First-principles data

SevenNet-l3i5 (machine-learned potential) run on Al3Te2Se (C2/m) (remark: doubtful: the cell and its end members may not have kept one structure) finished: energy of mixing from AlTe and AlSe in the Fm-3m structure = 6.337 meV/atom